First-principles data

Na₄AgF₃Br₂ [Immm] by GGA-PBEsol (remark: doubtful) → harmonic mean of the directional hole effective masses 0.832 mₑ
Au4PbGeP4 [Amm2] by r2SCAN+SOC (remark: doubtful: it includes the strain energy of another functional's geometry) → ΔE_f -0.08 eV/atom
HfZrMoN₃ [P3m1], (0001) plane strained biaxially by -2.4% by DFT-LDA → lattice constant a 2.958 Å, c lattice constant 16.51 Å, ρ 10.83 g/cm^3, average nearest-neighbor distance 2.158 Å, shortest bond length from Zr to its first coordination sphere 2.196 Å, maximum first-shell bond length around zirconium 2.297 Å
FeMnPtNi [P2/m] by SevenNet-0 (machine-learned potential) (remark: not the ground state) → polycrystalline shear modulus in the Voigt-Reuss-Hill approximation 65.87 GPa, Young's modulus (Voigt–Reuss–Hill average) 176.9 GPa, ν_H 0.343, longitudinal sound velocity v_l (polycrystalline) 4.688 km s⁻¹, transverse elastic wave velocity in the polycrystal 2.294 km s⁻¹, Debye temperature from elastic constants 334.2 K
InAlO₃ [Cc] by GGA-PBE → ΔE_f -2.18 eV/atom
Cs₂AgLaCl₆ [Fm3̄m] by vdW-DF2 → calculated smallest direct gap 3.470 eV
Bi₂RuFeO₆ [Pmm2], (100) plane strained biaxially by -0.5% by rev-vdW-DF2 (remark: doubtful) → maximum first-shell bond length around oxygen 2.266 Å, relative change in the (100) interplanar spacing 0.438 %
HfSnGe₂O₈ [I4̄m2] by DFT-LDA → CBM effective mass 0.30 mₑ
titanium orthosilicate [Cmmm] by GGA-PBE → cell volume per atom 9.4 Å^3/atom
tantalum disulphide, freestanding sheet, strained +2.4% along both in-plane axes by GGA-PBE → density of states within about 0.2 eV of the Fermi energy 0.795 states/eV per atom, energy relative to the unstrained structure 18.49 meV per atom, avg. in-plane σ_2D (tension > 0) 3.592 N/m
Ti₂N₂ClBr [Pmm2], (001) plane strained biaxially by +0.75% by DFT-LDA → lowest optical phonon frequency at Γ (imaginary shown as negative) 81.52 cm-1
TiCo₆Ge₆ [P6/mmm], (112̄0) plane strained biaxially by +1% by TPSS → density of states within about 0.4 eV of the Fermi energy 0.752 states/eV per atom